Calculated properties

According to DFT (PBEsol), wurtzite AlN with In on 8.33% of the cation sites (stress-free, one quasi-random Al44In4N48 cell, uniform polarization reversal through the layered hexagonal structure) (remark: not checked against measurements) has a polarisation switching barrier of 233.7 meV per formula unit, a reaction energy of polarization switching, E<sub>final</sub> − E<sub>initial</sub>, without dopant rearrangement of 0.0 meV per formula unit and a spontaneous polarisation along c, taken as half the switched charge of 131.7 μC/cm2.
According to DFT (r2SCAN), the polar Pca2₁ phase of Hf<sub>0.5</sub>Zr<sub>0.5</sub>O<sub>2</sub> with 12.5 cat.% Sc and 12.5 cat.% Ta (stress-free, one quasi-random Hf12Zr12Sc4Ta4O64 cell, uniform polarization reversal with the polar and spacer layers swapping roles) (remark: not checked against measurements; another path to the same state is lower) has a polarisation switching barrier of 51.8 meV per formula unit.
According to DFT (r2SCAN), Pca21 La:HfO<sub>2</sub> (6.25% La on the cation sublattice, 1.56% compensating V_O on the O sublattice, dopants filling adjacent (001) cation planes in sequence) (stress-free, Hf30La2O63 cell, uniform polarization reversal through the tetragonal structure) (remark: not checked against measurements; the tetragonal structure is distorted) has a polarisation switching barrier of 67.7 meV per formula unit, a reaction energy of polarization switching, E<sub>final</sub> − E<sub>initial</sub>, without dopant rearrangement of 41.3 meV per formula unit and a spontaneous polarisation along c, taken as half the switched charge of 48.5 μC/cm2.
At the DFT (PBEsol) level, polar orthorhombic (Pca21) HfO2 with Gd on 3.12% of the cation sites and F on 1.56% of the anion sites (stress-free, one quasi-random Hf31GdO63F cell, uniform polarization reversal with the polar and spacer layers swapping roles) (remark: not checked against measurements; another path to the same state is lower) shows a polarisation switching barrier of 92.1 meV per formula unit.
At the r2SCAN+rVV10 level, polar orthorhombic (Pca21) HfO2 with Ba on 3.12% of the cation sites and compensating vacancies on 1.56% of the O sites ((111) film at +1% biaxial strain, one quasi-random Hf31BaO63 cell, uniform polarization reversal with oxygen crossing the cation planes, through Pbcm) (remark: not checked against measurements) shows a polarisation switching barrier of 164.0 meV per formula unit, a reaction energy of polarization switching, E<sub>final</sub> − E<sub>initial</sub>, without dopant rearrangement of 1.6 meV per formula unit, a spontaneous polarisation along c, taken as half the switched charge of 66.4 μC/cm2 and an out-of-plane spontaneous polarization of 38.2 μC/cm2.
According to HSE06 on r2SCAN+rVV10 geometries, wurtzite Ga<sub>0.75</sub>Sc<sub>0.25</sub>N alloyed with Gd at 12.5% of the cation sites (stress-free, one quasi-random Ga30Sc12Gd6N48 cell, uniform polarization reversal through the layered hexagonal structure) (remark: not checked against measurements) has a polarisation switching barrier of 207.9 meV per formula unit.
According to r2SCAN+rVV10, Ca-doped polar orthorhombic Hf<sub>0.5</sub>Zr<sub>0.5</sub>O<sub>2</sub> (Pca2₁) with Ca on 3.12% of cation sites and charge-compensating vacancies on 1.56% of O sites ((111) film at 0% biaxial strain, one quasi-random Zr16Hf15CaO63 cell, uniform polarization reversal with oxygen crossing the cation planes, through Pbcm) (remark: not checked against measurements) has a polarisation switching barrier of 151.6 meV per formula unit, a reaction energy of polarization switching, E<sub>final</sub> − E<sub>initial</sub>, without dopant rearrangement of 0.8 meV per formula unit, a spontaneous polarisation along c, taken as half the switched charge of 66.0 μC/cm2 and an out-of-plane spontaneous polarization of 38.5 μC/cm2.
At the DFT (PBEsol) level, polar orthorhombic HfO<sub>2</sub> (space group 29) with a cation-site Si fraction of 6.25% ((001) film at +1% biaxial strain, one quasi-random Hf30Si2O64 cell, uniform polarization reversal with oxygen crossing the cation planes, through Pbcm) (remark: not checked against measurements; the polar phase is strongly distorted) shows a polarisation switching barrier of 205.3 meV per formula unit, a reaction energy of polarization switching, E<sub>final</sub> − E<sub>initial</sub>, without dopant rearrangement of -0.9 meV per formula unit and a spontaneous polarisation along c, taken as half the switched charge of 83.5 μC/cm2.
At the r2SCAN+rVV10 level, polar orthorhombic (Pca21) ZrO2 with Y on 6.25% of the cation sites and compensating vacancies on 1.56% of the O sites ((111) film at +1% biaxial strain, one quasi-random Zr30Y2O63 cell, lowest unconstrained path found for polarization reversal in 32 formula units) (remark: not checked against measurements) shows a polarisation switching barrier of 21.9 meV per formula unit.
According to DFT (r2SCAN), Mg-doped polar orthorhombic ZrO<sub>2</sub> (Pca2₁) with Mg on 3.12% of cation sites and charge-compensating vacancies on 1.56% of O sites (stress-free, one quasi-random Zr31MgO63 cell, uniform polarization reversal through the tetragonal structure) (remark: not checked against measurements) has a polarisation switching barrier of 30.9 meV per formula unit, a reaction energy of polarization switching, E<sub>final</sub> − E<sub>initial</sub>, without dopant rearrangement of 8.0 meV per formula unit and a spontaneous polarisation along c, taken as half the switched charge of 47.4 μC/cm2.
According to DFT-LDA, hexagonal wurtzite AlN having Zn on 12.5% of its cation sites and compensating vacancies on 4.17% of its N sites (stress-free, one quasi-random Al42Zn6N46 cell, uniform polarization reversal through the layered hexagonal structure) (remark: not checked against measurements) has a polarisation switching barrier of 178.6 meV per formula unit and a reaction energy of polarization switching, E<sub>final</sub> − E<sub>initial</sub>, without dopant rearrangement of 20.0 meV per formula unit.
At the DFT (PBEsol) level, wurtzite AlN alloyed with Gd at 16.7% of the cation sites (stress-free, one quasi-random Al40Gd8N48 cell, lowest unconstrained path found for polarization reversal in 48 formula units) (remark: not checked against measurements) shows a polarisation switching barrier of 62.1 meV per formula unit.
At the DFT-LDA level, Sm-doped polar orthorhombic HfO<sub>2</sub> (Pca2₁) with Sm on 6.25% of cation sites and charge-compensating vacancies on 1.56% of O sites (stress-free, one quasi-random Hf30Sm2O63 cell, uniform polarization reversal with oxygen crossing the cation planes, through Pbcm) (remark: not checked against measurements) shows a polarisation switching barrier of 155.3 meV per formula unit, a reaction energy of polarization switching, E<sub>final</sub> − E<sub>initial</sub>, without dopant rearrangement of 3.7 meV per formula unit and a spontaneous polarisation along c, taken as half the switched charge of 66.5 μC/cm2.
According to DFT-LDA, Mg-doped polar orthorhombic ZrO<sub>2</sub> (Pca2₁) with Mg on 3.12% of cation sites and charge-compensating vacancies on 1.56% of O sites ((001) film at +2% biaxial strain, one quasi-random Zr31MgO63 cell, uniform polarization reversal with oxygen crossing the cation planes, through Pbcm) (remark: not checked against measurements) has a polarisation switching barrier of 124.6 meV per formula unit, a reaction energy of polarization switching, E<sub>final</sub> − E<sub>initial</sub>, without dopant rearrangement of 0.0 meV per formula unit and a spontaneous polarisation along c, taken as half the switched charge of 66.8 μC/cm2.
At the DFT (PBEsol) level, Co-doped polar orthorhombic ZrO<sub>2</sub> (Pca2₁) with Co on 6.25% of cation sites and charge-compensating vacancies on 3.12% of O sites (stress-free, one quasi-random Zr30Co2O62 cell, uniform polarization reversal with the polar and spacer layers swapping roles) (remark: not checked against measurements) shows a polarisation switching barrier of 45.2 meV per formula unit, a reaction energy of polarization switching, E<sub>final</sub> − E<sub>initial</sub>, without dopant rearrangement of 40.9 meV per formula unit and a spontaneous polarisation along c, taken as half the switched charge of 45.5 μC/cm2.
At the DFT-LDA level, wurtzite ZnO with uncompensated vacancies on 2.08% of the O sites (stress-free, Zn48O47 cell, lowest unconstrained path found for polarization reversal in 48 formula units) (remark: not checked against measurements) shows a polarisation switching barrier of 64.1 meV per formula unit.
At the DFT-LDA level, wurtzite AlN alloyed with Lu at 41.7% of the cation sites (stress-free, one quasi-random Al28Lu20N48 cell, lowest unconstrained path found for polarization reversal in 48 formula units) (remark: not checked against measurements) shows a polarisation switching barrier of 51.2 meV per formula unit.
According to r2SCAN+rVV10, Fe-doped polar orthorhombic ZrO<sub>2</sub> (Pca2₁) with Fe on 12.5% of cation sites and charge-compensating vacancies on 3.12% of O sites (stress-free, one quasi-random Zr28Fe4O62 cell, uniform polarization reversal with the polar and spacer layers swapping roles) (remark: not checked against measurements) has a polarisation switching barrier of 59.0 meV per formula unit, a reaction energy of polarization switching, E<sub>final</sub> − E<sub>initial</sub>, without dopant rearrangement of 48.3 meV per formula unit and a spontaneous polarisation along c, taken as half the switched charge of 42.9 μC/cm2.
At the DFT (r2SCAN) level, La-doped polar orthorhombic Hf<sub>0.5</sub>Zr<sub>0.5</sub>O<sub>2</sub> (Pca2₁) with La on 6.25% of cation sites and charge-compensating vacancies on 1.56% of O sites ((001) film at +2% biaxial strain, one quasi-random Hf15Zr15La2O63 cell, lowest unconstrained path found for polarization reversal in 32 formula units) (remark: not checked against measurements) shows a polarisation switching barrier of 37.2 meV per formula unit.
At the DFT (PBEsol) level, Zn-doped polar orthorhombic Hf<sub>0.5</sub>Zr<sub>0.5</sub>O<sub>2</sub> (Pca2₁) with Zn on 3.12% of cation sites and charge-compensating vacancies on 1.56% of O sites (stress-free, one quasi-random Zr16Hf15ZnO63 cell, lowest unconstrained path found for polarization reversal in 32 formula units) (remark: not checked against measurements) shows a polarisation switching barrier of 36.7 meV per formula unit.
According to HSE06 on r2SCAN+rVV10 geometries, polar orthorhombic (Pca21) ZrO2 with Sc on 6.25% of the cation sites and compensating vacancies on 1.56% of the O sites ((111) film at +2% biaxial strain, one quasi-random Zr30Sc2O63 cell, uniform polarization reversal with the polar and spacer layers swapping roles) (remark: not checked against measurements) has a polarisation switching barrier of 16.9 meV per formula unit.
At the DFT (r2SCAN) level, wurtzite GaN with Zn on 4.17% of the cation sites and Ta on 2.08% of the cation sites (stress-free, one quasi-random Ga45Zn2TaN48 cell, uniform polarization reversal through the layered hexagonal structure) (remark: not checked against measurements) shows a polarisation switching barrier of 449.3 meV per formula unit, a reaction energy of polarization switching, E<sub>final</sub> − E<sub>initial</sub>, without dopant rearrangement of 0.7 meV per formula unit and a spontaneous polarisation along c, taken as half the switched charge of 132.4 μC/cm2.
According to r2SCAN+rVV10, polar orthorhombic Hf<sub>0.5</sub>Zr<sub>0.5</sub>O<sub>2</sub> (space group 29) with a cation-site Ge fraction of 6.25% ((111) film at -1% biaxial strain, one quasi-random Hf15Zr15Ge2O64 cell, uniform polarization reversal with oxygen crossing the cation planes, through Pbcm) (remark: not checked against measurements) has a polarisation switching barrier of 148.9 meV per formula unit, a reaction energy of polarization switching, E<sub>final</sub> − E<sub>initial</sub>, without dopant rearrangement of -4.1 meV per formula unit, a spontaneous polarisation along c, taken as half the switched charge of 75.9 μC/cm2 and an out-of-plane spontaneous polarization of 44.9 μC/cm2.
At the DFT (PBEsol) level, wurtzite GaN with Sc on 16.7% of the cation sites, with the dopants filling adjacent basal planes in turn (stress-free, Ga40Sc8N48 cell, uniform polarization reversal through the layered hexagonal structure) (remark: not checked against measurements) shows a polarisation switching barrier of 340.9 meV per formula unit and a reaction energy of polarization switching, E<sub>final</sub> − E<sub>initial</sub>, without dopant rearrangement of 0.1 meV per formula unit.